Relaxed structures from a DFT study of interstitial C near the interface of nitrided SiO2 on the polar faces of 4H-SiC

They can include metastable forms and reference structures, such as a clean host or a free molecule. Learned potentials proposed many of the starting structures, and made any amorphous part.

A periodic cell (C84H3N13O62Si122, charge +1, net moment 1 μB), relaxed in r2SCAN:
284
Lattice="11.0972 0 0 -0.4268 11.089 0 -0.4669 -0.38 26.8402" pbc="T T T"
C 7.972 0.685 0.534
C 2.008 2.041 0.712
C 3.269 7.272 0.689
C 0.193 7.931 0.681
C 10.114 2.924 0.79
C 6.326 6.499 0.751
N 4.987 1.358 0.915
C 1.199 5.039 0.857
N 8.357 8.767 0.88
N 5.388 9.548 0.859
N 2.431 10.231 0.936
N 10.526 10.952 0.891
N 7.076 3.59 0.964
N 4.175 4.264 0.969
N 9.232 5.806 1.001
Si 7.086 9.989 1.24
Si 1.558 0.305 1.35
Si 9.712 1.118 1.297
Si 6.663 1.884 1.337
Si 5.011 7.835 1.27
Si 1.976 8.532 1.325
Si 10.028 9.27 1.284
Si 4.121 10.739 1.349
Si 3.739 2.569 1.353
Si 0.747 3.314 1.418
Si 8.758 4.118 1.42
Si 5.824 4.758 1.426
Si 2.928 5.496 1.416
Si 8.032 7.058 1.397
Si -0.175 6.23 1.455
C 1.559 0.357 3.243
C 9.664 1.114 3.205
C 6.689 1.837 3.233
C 4.975 7.752 3.191
C 1.974 8.476 3.224
C 10.106 9.218 3.202
C 7.109 10.009 3.175
C 4.123 10.713 3.241
C 3.694 2.57 3.253
C 0.727 3.313 3.287
C 8.811 4.068 3.291
C 5.836 4.807 3.296
C 2.864 5.542 3.288
C -0.138 6.264 3.308
C 7.961 7.036 3.273
Si 6.68 8.278 3.847
Si 3.693 8.985 3.85
Si 8.817 10.466 3.83
Si 6.258 0.12 3.863
Si 3.268 0.848 3.879
Si 0.28 1.584 3.872
Si 8.385 2.333 3.875
Si 5.406 3.068 3.889
Si 2.435 3.807 3.903
Si 10.527 4.539 3.91
Si 7.537 5.307 3.911
Si 4.564 6.042 3.895
Si 1.573 6.763 3.894
Si 9.671 7.514 3.89
Si 0.703 9.717 3.858
C 8.813 10.458 5.742
C 6.257 0.117 5.771
C 3.27 0.85 5.779
C 0.278 1.584 5.769
C 8.385 2.331 5.772
C 5.409 3.07 5.785
C 2.427 3.808 5.792
C 10.527 4.543 5.795
C 7.534 5.3 5.797
C 4.56 6.041 5.789
C 1.568 6.763 5.788
C 9.667 7.508 5.778
C 6.675 8.262 5.762
C 3.693 8.982 5.763
C 0.706 9.711 5.761
Si 1.56 0.346 6.378
Si 9.661 1.092 6.369
Si 6.683 1.837 6.406
Si 3.706 2.575 6.401
Si 0.714 3.31 6.394
Si 8.81 4.06 6.394
Si 5.829 4.8 6.412
Si 2.856 5.537 6.403
Si -0.148 6.277 6.393
Si 7.957 7.026 6.4
Si 4.976 7.764 6.404
Si 1.989 8.485 6.394
Si 10.093 9.228 6.379
Si 7.106 9.978 6.391
Si 4.126 10.708 6.392
C 1.559 0.337 8.271
C 9.656 1.092 8.25
C 6.679 1.84 8.309
C 3.708 2.575 8.293
C 0.714 3.312 8.286
C 8.805 4.065 8.276
C 5.822 4.796 8.31
C 2.857 5.531 8.291
C -0.153 6.28 8.277
C 7.956 7.019 8.299
C 4.974 7.759 8.305
C 1.988 8.478 8.295
C 10.089 9.224 8.272
C 7.102 9.976 8.298
C 4.126 10.708 8.297
Si 7.962 0.611 8.928
Si 4.972 1.343 8.942
Si 2.009 2.061 8.874
Si 10.073 2.818 8.858
Si 7.108 3.57 8.93
Si 4.121 4.295 8.948
Si 1.143 5.068 8.883
Si 9.244 5.783 8.915
Si 6.249 6.522 8.931
Si 3.273 7.248 8.934
Si 0.272 7.997 8.915
Si 8.382 8.746 8.917
Si 5.398 9.478 8.945
Si 2.426 10.195 8.903
Si 10.5 10.95 8.864
C 10.905 -0.143 10.749
C 10.068 2.821 10.72
C 7.969 0.623 10.841
C 2.009 2.031 10.764
C 7.115 3.578 10.833
C 1.145 5.077 10.756
C 9.249 5.786 10.824
C 6.249 6.521 10.833
C 3.271 7.234 10.844
C 0.264 7.998 10.83
C 8.377 8.753 10.818
C 2.423 10.176 10.815
C 4.966 1.346 10.86
C 4.118 4.285 10.873
C 5.386 9.478 10.867
Si 0.704 3.309 11.18
Si 1.516 0.3 11.263
Si 9.697 1.134 11.428
Si 8.84 4.055 11.431
Si 7.961 7.025 11.424
Si 1.979 8.444 11.45
Si 10.081 9.242 11.424
Si 6.681 1.859 11.454
Si 3.676 2.56 11.506
Si 5.84 4.8 11.477
Si 2.829 5.513 11.484
Si -0.143 6.266 11.461
Si 4.97 7.734 11.487
Si 7.101 9.988 11.459
Si 4.107 10.72 11.493
C 0.717 3.369 12.917
C 1.481 0.003 13.109
C 9.743 1.185 13.347
C 6.676 1.881 13.334
C 7.971 7.049 13.293
C 2.001 8.376 13.344
C 10.081 9.279 13.344
C 8.881 4.063 13.358
C 5.889 4.831 13.393
C 2.826 5.487 13.425
C -0.148 6.29 13.417
C 4.965 7.717 13.412
C 7.116 10.01 13.357
C 4.1 10.72 13.432
C 3.675 2.615 13.463
Si 8.399 2.366 13.933
Si 2.191 3.777 13.935
Si -0.416 4.487 13.893
Si 7.637 5.333 13.934
Si 9.634 7.567 13.95
Si 3.682 8.954 13.947
Si 8.825 10.556 13.947
Si 6.277 0.158 13.997
Si 5.447 3.143 14.036
Si 6.69 8.26 13.977
Si 0.699 9.471 14.025
C 1.625 0.856 14.121
Si 0.218 2.07 14.097
Si 4.546 5.961 14.06
Si 1.566 6.675 14.091
Si 3.47 0.95 14.28
C 0.639 3.544 15.256
O 7.926 5.474 15.547
H 6.697 8.247 15.458
O 8.472 2.192 15.573
O 3.481 8.889 15.563
O 8.648 10.729 15.589
N 6.414 0.42 15.739
O 4.544 5.677 15.699
N 9.488 7.791 15.66
N 5.496 3.144 15.793
N 0.746 9.372 15.769
O 3.83 1.003 15.858
N 1.614 6.748 15.867
Si 8.038 0.751 16.223
H 0.597 3.562 16.341
Si 2.138 8.376 16.314
Si 5.267 1.528 16.425
Si 8.946 6.354 16.45
Si -0.629 8.785 16.694
Si 5.042 4.527 16.758
O 10.299 5.474 16.752
Si 0.581 6.248 17.201
O 6.132 5.219 17.735
O 0.04 7.705 17.713
O 8.018 0.888 17.797
O 3.938 3.936 17.828
O 8.193 6.854 17.754
O 2.61 8.365 17.831
O 9.808 9.738 17.816
O 5.131 1.627 18.035
O 1.141 5.652 18.617
Si 6.868 6.401 18.552
O 5.931 7.71 18.698
O 0.305 0.696 18.839
Si 4.071 2.629 18.8
O 2.617 1.945 18.938
Si 10.045 10.501 19.225
Si 7.66 0.404 19.299
O 2.059 10.399 19.3
O 6.052 10.372 19.315
Si 2.477 8.842 19.361
Si 1.766 0.739 19.555
O 9.032 -0.249 19.807
Si 5.541 8.879 19.752
O 7.445 5.846 19.942
Si 0.685 6.372 20.046
O 3.951 8.823 20.008
O 10.143 6.242 20.124
O 1.447 7.826 20.1
O 7.442 1.753 20.153
O 4.621 2.911 20.276
O -0.338 9.821 20.546
Si 8.809 5.543 20.765
O 8.936 3.917 20.868
O 6.251 8.474 21.137
O 1.487 0.851 21.16
Si 7.943 2.727 21.362
O 1.192 5.637 21.398
Si 5.145 2.648 21.782
Si 0.244 10.68 21.822
O 6.576 3.394 21.94
O 5.435 1.088 22.142
O 8.569 6.156 22.228
O 7.606 10.446 22.167
O 8.685 1.852 22.508
Si 6.616 9.223 22.506
O 10.551 0.061 22.75
O 4.009 3.128 22.805
O 1.278 9.896 22.792
Si 8.997 0.339 23.003
Si 1.292 5.775 23.005
O 5.303 9.816 23.228
O 2.344 6.921 23.442
Si 5.276 0.244 23.518
Si 7.718 6.621 23.499
O 7.335 8.178 23.461
O 1.831 4.369 23.561
O 6.38 5.72 23.66
O -0.106 6.12 23.727
O 3.717 0.232 23.865
Si 3.182 3.668 24.071
Si 2.041 10.357 24.155
O 8.647 0.017 24.57
O 4.583 7.325 24.711
O 6.145 0.861 24.759
O 4.187 4.694 24.814
Si 5.29 5.869 24.834
O 8.624 6.531 24.813
Si 2.984 7.524 24.791
O 2.573 9.06 24.934
O 1.499 0.127 25.113
O 2.64 2.534 25.09
Si 10.115 6.043 25.086
O -0.065 2.151 25.2
O 8.254 2.367 25.343
Si 7.601 0.858 25.5
O 9.97 4.461 25.454
Si 1.41 1.644 25.676
Si 9.722 2.903 25.811
O 2.504 6.696 26.113
O -0.296 7.132 26.113
O 6.138 5.861 26.204
H 0.777 4.664 26.607

A periodic cell (C84H3N13O62Si122, charge +1, net moment 1 μB), relaxed in r2SCAN:
284
Lattice="11.0972 0 0 -0.4268 11.089 0 -0.4669 -0.38 26.8402" pbc="T T T"
C 7.968 0.71 0.529
C 2.003 2.066 0.711
C 6.321 6.527 0.747
C 3.265 7.295 0.683
C 0.189 7.959 0.676
C 10.109 2.949 0.786
N 4.983 1.386 0.91
C 1.194 5.067 0.854
N 8.353 8.796 0.876
N 5.383 9.576 0.855
N 2.428 10.259 0.933
N 10.522 10.98 0.888
N 7.072 3.618 0.957
N 4.17 4.293 0.965
N 9.229 5.835 0.995
Si 7.082 10.017 1.237
Si 1.554 0.332 1.349
Si 9.708 1.145 1.293
Si 6.659 1.911 1.33
Si 3.735 2.596 1.348
Si 5.005 7.863 1.266
Si 1.973 8.56 1.318
Si 10.024 9.298 1.279
Si 4.117 10.767 1.346
Si 0.742 3.341 1.413
Si 8.754 4.146 1.412
Si 5.819 4.786 1.419
Si 2.923 5.524 1.414
Si 8.027 7.086 1.391
Si -0.179 6.259 1.451
C 1.554 0.386 3.241
C 9.659 1.144 3.201
C 6.685 1.866 3.226
C 3.69 2.6 3.248
C 4.97 7.783 3.187
C 1.97 8.506 3.219
C 10.102 9.248 3.197
C 7.104 10.038 3.172
C 4.119 10.743 3.238
C 0.722 3.344 3.282
C 8.806 4.099 3.283
C 5.832 4.838 3.289
C 2.86 5.573 3.284
C -0.142 6.297 3.304
C 7.956 7.067 3.267
Si 6.675 8.308 3.843
Si 3.687 9.016 3.848
Si 8.812 10.496 3.825
Si 6.253 0.15 3.861
Si 3.264 0.878 3.875
Si 0.276 1.614 3.866
Si 8.38 2.364 3.867
Si 5.403 3.1 3.88
Si 2.431 3.838 3.896
Si 10.521 4.572 3.901
Si 7.532 5.339 3.903
Si 4.561 6.074 3.889
Si 1.568 6.796 3.891
Si 9.665 7.547 3.884
Si 0.698 9.746 3.855
C 8.807 10.489 5.737
C 6.25 0.148 5.771
C 3.266 0.882 5.776
C 0.273 1.617 5.762
C 8.38 2.365 5.764
C 5.407 3.105 5.774
C 2.423 3.845 5.783
C 10.519 4.581 5.783
C 7.529 5.336 5.789
C 4.557 6.076 5.782
C 1.563 6.8 5.786
C 9.66 7.543 5.771
C 6.669 8.293 5.759
C 3.687 9.014 5.764
C 0.701 9.744 5.759
Si 1.555 0.379 6.372
Si 9.656 1.124 6.359
Si 6.677 1.871 6.397
Si 3.705 2.611 6.386
Si 0.707 3.349 6.376
Si 8.803 4.097 6.383
Si 5.825 4.835 6.404
Si 2.854 5.574 6.395
Si -0.156 6.316 6.384
Si 7.951 7.061 6.398
Si 4.97 7.796 6.403
Si 1.983 8.522 6.401
Si 10.087 9.261 6.377
Si 7.101 10.008 6.389
Si 4.117 10.739 6.396
C 9.647 1.123 8.239
C 1.552 0.377 8.267
C 6.67 1.874 8.297
C 3.711 2.614 8.272
C 0.703 3.36 8.261
C 8.796 4.103 8.262
C 5.819 4.832 8.303
C 2.859 5.574 8.28
C -0.162 6.325 8.267
C 7.952 7.056 8.3
C 4.969 7.792 8.306
C 1.982 8.521 8.31
C 10.085 9.259 8.271
C 7.098 10.004 8.296
C 4.114 10.738 8.308
Si 2.006 2.113 8.832
Si 10.062 2.854 8.832
Si 10.92 -0.104 8.857
Si 7.948 0.641 8.911
Si 4.965 1.376 8.934
Si 7.101 3.603 8.919
Si 4.117 4.332 8.937
Si 1.14 5.122 8.856
Si 9.24 5.819 8.911
Si 6.246 6.557 8.932
Si 3.268 7.289 8.944
Si 0.266 8.036 8.926
Si 8.385 8.781 8.925
Si 5.393 9.508 8.947
Si 2.409 10.24 8.931
C 10.895 -0.102 10.743
C 2.007 2.12 10.697
C 10.056 2.855 10.688
C 1.146 5.148 10.716
C 7.945 0.647 10.817
C 7.109 3.606 10.822
C 9.249 5.817 10.822
C 6.251 6.553 10.836
C 0.26 8.035 10.847
C 8.394 8.788 10.836
C 4.956 1.373 10.851
C 4.115 4.32 10.864
C 3.264 7.283 10.86
C 5.384 9.503 10.869
C 2.385 10.246 10.878
Si 0.695 3.387 11.101
Si 1.485 0.428 11.243
Si 9.661 1.162 11.379
Si 6.669 1.886 11.441
Si 8.834 4.083 11.415
Si 7.966 7.057 11.432
Si 3.668 2.589 11.483
Si 5.837 4.828 11.469
Si 2.825 5.549 11.477
Si -0.144 6.299 11.467
Si 4.969 7.761 11.496
Si 1.961 8.49 11.491
Si 10.105 9.286 11.463
Si 7.104 10.013 11.459
Si 4.11 10.745 11.503
C 0.692 3.486 12.826
C 1.313 0.736 13.077
C 9.693 1.198 13.286
C 6.667 1.892 13.323
C 8.874 4.076 13.34
C 7.985 7.066 13.304
C 3.648 2.575 13.443
C 5.882 4.833 13.382
C 2.826 5.48 13.423
C -0.148 6.299 13.44
C 4.974 7.719 13.424
C 1.997 8.393 13.386
C 10.151 9.319 13.408
C 7.145 10.019 13.359
C 4.162 10.698 13.433
Si 0.2 2.061 13.815
Si 8.382 2.389 13.921
Si 2.183 3.746 13.889
Si 10.673 4.481 13.879
Si 7.63 5.34 13.921
Si 6.311 0.165 13.994
Si 5.425 3.144 14.019
Si 9.65 7.588 13.978
Si 6.701 8.271 13.984
Si 3.693 8.945 13.977
Si 8.851 10.568 13.951
C 1.879 0.078 14.078
Si 4.547 5.961 14.059
Si 1.569 6.664 14.104
Si 0.745 9.473 14.223
Si 3.51 0.895 14.27
C 0.689 3.338 15.164
O 7.907 5.433 15.539
H 6.709 8.271 15.465
O 8.478 2.214 15.556
O 3.467 8.866 15.596
O 8.681 10.764 15.59
N 6.438 0.433 15.734
O 4.547 5.681 15.698
N 9.484 7.73 15.696
N 5.493 3.151 15.775
O 3.847 1.012 15.85
N 1.63 6.667 15.892
N 0.742 9.239 15.939
Si 8.06 0.775 16.221
H 0.65 3.254 16.248
Si 5.285 1.537 16.413
Si 8.964 6.263 16.442
Si 2.167 8.277 16.376
O 10.327 5.362 16.683
Si 5.028 4.519 16.753
Si 10.452 8.659 16.794
Si 0.589 6.135 17.213
O 8.043 0.9 17.796
O 3.914 3.909 17.807
O 6.106 5.198 17.753
O 8.242 6.723 17.778
O -0.005 7.547 17.79
O 2.659 8.205 17.881
O 9.755 9.611 17.89
O 5.162 1.634 18.023
O 1.139 5.541 18.637
Si 6.881 6.361 18.56
O 5.99 7.707 18.677
O 0.329 0.596 18.8
Si 4.065 2.603 18.779
O 2.638 1.857 18.89
Si 10.037 10.446 19.247
Si 7.669 0.408 19.293
O 2.072 10.304 19.277
O 6.073 10.361 19.3
Si 2.511 8.755 19.386
Si 1.79 0.653 19.515
Si 5.58 8.861 19.742
O 9.045 -0.219 19.825
O 7.425 5.826 19.972
O 3.991 8.778 20.022
O 10.141 6.201 20.138
Si 0.683 6.306 20.05
O 1.467 7.752 20.123
O 7.421 1.748 20.152
O 4.584 2.901 20.265
O -0.349 9.778 20.575
Si 8.8 5.526 20.781
O 8.921 3.9 20.882
O 1.513 0.798 21.119
O 6.299 8.467 21.123
Si 7.916 2.718 21.366
O 1.182 5.579 21.413
Si 5.114 2.648 21.77
Si 0.248 10.666 21.823
O 6.546 3.391 21.929
O 5.406 1.089 22.132
O 8.571 6.153 22.24
O 7.628 10.436 22.178
O 8.655 1.85 22.517
Si 6.629 9.219 22.501
O 10.564 0.099 22.737
O 3.979 3.137 22.792
O 1.27 9.892 22.809
Si 9.006 0.346 23.007
Si 1.28 5.767 23.013
O 5.301 9.815 23.195
O 2.332 6.921 23.433
Si 5.273 0.238 23.506
Si 7.715 6.621 23.506
O 7.325 8.175 23.472
O 1.816 4.375 23.608
O 6.381 5.714 23.661
O -0.116 6.135 23.727
O 3.72 0.221 23.878
Si 3.178 3.669 24.077
Si 2.036 10.356 24.169
O 8.666 0.027 24.577
O 6.156 0.853 24.739
O 4.574 7.325 24.688
O 4.194 4.688 24.814
Si 5.287 5.873 24.828
O 8.617 6.54 24.824
Si 2.975 7.522 24.782
O 2.562 9.056 24.945
O 1.494 0.133 25.122
O 2.65 2.526 25.092
Si 10.111 6.058 25.089
O -0.066 2.164 25.197
O 8.253 2.379 25.337
Si 7.606 0.867 25.493
O 9.971 4.475 25.453
Si 1.407 1.653 25.677
Si 9.72 2.918 25.806
O 2.508 6.695 26.109
O -0.297 7.154 26.109
O 6.131 5.887 26.2
H 0.775 4.692 26.604

A periodic cell (C84H3N13O62Si122, charge +1, net moment 1 μB), relaxed in r2SCAN:
284
Lattice="11.0972 0 0 -0.4268 11.089 0 -0.4669 -0.38 26.8402" pbc="T T T"
C 7.981 0.688 0.538
C 2.021 2.045 0.706
C 6.338 6.5 0.746
C 3.282 7.273 0.681
C 0.203 7.934 0.674
C 10.125 2.926 0.789
N 5.002 1.362 0.914
C 1.211 5.042 0.851
N 8.369 8.77 0.877
N 5.402 9.551 0.856
N 2.446 10.235 0.932
N 10.538 10.956 0.889
N 7.09 3.592 0.965
N 4.192 4.267 0.961
N 9.242 5.807 0.997
Si 7.1 9.993 1.239
Si 1.572 0.31 1.343
Si 9.724 1.121 1.295
Si 6.677 1.888 1.34
Si 3.754 2.573 1.346
Si 5.025 7.836 1.262
Si 1.989 8.535 1.315
Si 10.04 9.273 1.279
Si 4.136 10.743 1.343
Si 0.759 3.317 1.413
Si 8.771 4.12 1.42
Si 5.838 4.761 1.424
Si 2.943 5.497 1.406
Si -0.166 6.233 1.447
Si 8.043 7.06 1.393
C 1.573 0.362 3.237
C 9.679 1.117 3.206
C 6.706 1.842 3.236
C 3.711 2.574 3.248
C 4.992 7.755 3.184
C 1.987 8.476 3.215
C 10.118 9.222 3.198
C 7.126 10.012 3.175
C 4.14 10.717 3.236
C 0.742 3.317 3.283
C 8.825 4.071 3.292
C 5.852 4.811 3.296
C 2.882 5.54 3.276
C -0.13 6.267 3.3
C 7.976 7.041 3.273
Si 6.695 8.282 3.847
Si 3.709 8.987 3.836
Si 0.714 9.722 3.847
Si 8.833 10.471 3.834
Si 6.277 0.125 3.858
Si 3.284 0.854 3.87
Si 0.294 1.588 3.868
Si 8.404 2.336 3.88
Si 5.422 3.073 3.889
Si 2.45 3.808 3.897
Si 10.541 4.541 3.907
Si 7.552 5.312 3.912
Si 4.579 6.046 3.89
Si 1.583 6.755 3.87
Si 9.686 7.522 3.891
C 3.707 8.985 5.747
C 0.721 9.716 5.748
C 6.282 0.125 5.764
C 3.289 0.857 5.77
C 0.294 1.59 5.766
C 8.411 2.333 5.781
C 5.429 3.078 5.787
C 2.445 3.808 5.788
C 10.542 4.544 5.792
C 7.554 5.31 5.8
C 4.575 6.048 5.787
C 1.575 6.74 5.751
C 9.685 7.521 5.787
C 6.691 8.269 5.765
C 8.833 10.464 5.752
Si 1.992 8.454 6.33
Si 1.575 0.356 6.36
Si 9.688 1.092 6.39
Si 6.707 1.846 6.405
Si 3.724 2.58 6.402
Si 0.732 3.314 6.397
Si 8.829 4.066 6.397
Si 5.848 4.811 6.412
Si 2.87 5.536 6.392
Si -0.136 6.277 6.387
Si 7.975 7.037 6.408
Si 4.99 7.772 6.402
Si 10.114 9.245 6.398
Si 7.126 9.985 6.397
Si 4.152 10.717 6.363
C 1.979 8.414 8.195
C 1.594 0.341 8.258
C 9.7 1.088 8.285
C 6.709 1.852 8.305
C 3.73 2.586 8.298
C 0.735 3.31 8.289
C 8.823 4.074 8.277
C 5.843 4.815 8.311
C 2.87 5.532 8.282
C -0.145 6.277 8.272
C 7.976 7.04 8.311
C 4.984 7.775 8.31
C 10.118 9.254 8.311
C 7.121 9.989 8.306
C 4.151 10.721 8.272
Si 2.437 10.126 8.688
Si -0.096 -0.116 8.949
Si 7.991 0.623 8.936
Si 5.003 1.363 8.931
Si 2.035 2.058 8.892
Si 10.091 2.827 8.869
Si 7.129 3.589 8.932
Si 4.142 4.314 8.943
Si 1.155 5.073 8.881
Si 9.255 5.791 8.923
Si 6.266 6.545 8.94
Si 3.278 7.247 8.916
Si 0.273 7.989 8.913
Si 8.407 8.769 8.939
Si 5.41 9.497 8.946
C 2.306 9.797 10.472
C 10.08 2.844 10.728
C 7.992 0.647 10.846
C 5.054 1.453 10.84
C 2.041 2.113 10.774
C 7.145 3.63 10.835
C 1.15 5.112 10.755
C 9.244 5.798 10.833
C 6.26 6.571 10.842
C 3.272 7.229 10.846
C 0.207 7.964 10.844
C 8.41 8.795 10.842
C -0.083 -0.08 10.886
C 4.149 4.335 10.861
C 5.391 9.524 10.87
Si 0.708 3.365 11.178
C 2.541 10.774 11.316
Si 7.978 7.061 11.444
Si 9.699 1.16 11.463
Si 6.745 1.926 11.465
Si 3.717 2.63 11.49
Si 8.858 4.078 11.451
Si 5.862 4.845 11.487
Si 2.838 5.514 11.496
Si -0.167 6.249 11.495
Si 4.965 7.771 11.502
Si 1.891 8.292 11.489
Si 10.114 9.287 11.497
Si 7.129 10.015 11.479
Si 4.343 10.89 11.606
Si 1.452 0.612 11.742
C 0.719 3.34 12.911
C 6.692 1.91 13.342
C 7.99 7.078 13.31
C 9.717 1.199 13.367
C 3.684 2.631 13.405
C 8.895 4.076 13.374
C 5.896 4.854 13.402
C 2.815 5.522 13.434
C -0.14 6.275 13.448
C 4.958 7.741 13.419
C 1.957 8.521 13.351
C 10.109 9.331 13.404
C 7.115 10.03 13.373
C 4.177 10.753 13.462
C 1.545 0.487 13.666
Si 2.2 3.765 13.92
Si -0.388 4.423 13.927
Si 7.652 5.355 13.941
Si 3.684 8.999 13.94
Si 6.296 0.192 14.031
Si 0.316 1.9 14.013
Si 8.407 2.391 13.963
Si 5.428 3.155 14.021
Si 9.664 7.604 13.978
Si 6.692 8.279 13.989
Si 8.808 10.577 13.977
Si 3.338 0.929 14.102
Si 4.544 5.981 14.069
Si 1.554 6.745 14.101
Si 0.698 9.765 14.116
C 0.715 3.379 15.242
H 6.689 8.263 15.469
O 8.421 2.229 15.603
O 7.936 5.478 15.554
O 3.459 8.948 15.553
O 8.58 10.769 15.612
O 3.669 1.012 15.712
O 4.537 5.702 15.706
N 9.493 7.798 15.686
N 6.345 0.454 15.758
N 5.396 3.14 15.777
N 0.733 9.428 15.846
N 1.622 6.802 15.87
Si 7.97 0.794 16.252
H 0.701 3.377 16.331
Si 2.126 8.437 16.325
Si 5.099 1.511 16.356
Si 8.972 6.342 16.453
O 10.342 5.464 16.709
Si -0.633 8.789 16.729
Si 5.007 4.529 16.758
Si 0.6 6.262 17.196
O 6.121 5.206 17.726
O 0.031 7.695 17.739
O 7.977 0.905 17.826
O 3.908 3.955 17.844
O 8.22 6.802 17.773
O 2.612 8.406 17.839
O 9.754 9.707 17.85
O 4.959 1.573 17.966
Si 6.873 6.374 18.549
O 1.157 5.657 18.61
O 5.955 7.7 18.7
O 0.29 0.663 18.841
Si 4.008 2.627 18.791
O 2.538 1.992 18.983
Si 10.02 10.484 19.244
Si 7.642 0.404 19.322
O 6.045 10.362 19.334
Si 2.48 8.857 19.376
O 2.076 10.421 19.355
Si 1.736 0.743 19.58
O 9.019 -0.233 19.835
Si 5.547 8.86 19.758
O 7.438 5.816 19.946
Si 0.688 6.374 20.037
O 3.957 8.801 20.014
O 10.147 6.224 20.12
O 1.445 7.831 20.101
O 7.419 1.751 20.177
O 4.633 2.871 20.248
O -0.357 9.802 20.562
Si 8.809 5.537 20.767
O 8.932 3.911 20.897
O 6.25 8.457 21.148
O 1.436 0.854 21.182
Si 7.93 2.724 21.381
O 1.2 5.64 21.39
Si 5.134 2.633 21.765
Si 0.222 10.664 21.837
O 6.558 3.389 21.95
O 5.425 1.078 22.146
O 8.572 6.179 22.219
O 7.58 10.446 22.179
O 8.676 1.845 22.523
Si 6.602 9.215 22.516
O 10.531 0.03 22.774
O 3.984 3.121 22.771
O 1.272 9.889 22.798
Si 8.981 0.33 23.014
Si 1.295 5.777 22.995
O 5.286 9.806 23.236
O 2.349 6.92 23.436
Si 5.27 0.238 23.523
Si 7.722 6.626 23.497
O 7.328 8.18 23.477
O 1.827 4.372 23.561
O 6.391 5.715 23.655
O -0.104 6.124 23.719
O 3.712 0.23 23.873
Si 3.18 3.662 24.051
Si 2.038 10.35 24.158
O 8.639 0.009 24.582
O 4.589 7.316 24.707
O 6.142 0.857 24.763
O 4.197 4.681 24.792
Si 5.297 5.859 24.825
O 8.63 6.529 24.811
Si 2.991 7.519 24.784
O 2.576 9.055 24.936
O 1.498 0.121 25.12
O 2.643 2.531 25.077
Si 10.121 6.043 25.079
O -0.062 2.148 25.198
O 8.257 2.366 25.347
O 9.978 4.461 25.45
Si 7.598 0.859 25.504
Si 1.415 1.643 25.669
Si 9.727 2.903 25.807
O 2.515 6.689 26.107
O -0.288 7.133 26.107
O 6.141 5.849 26.2
H 0.786 4.666 26.601
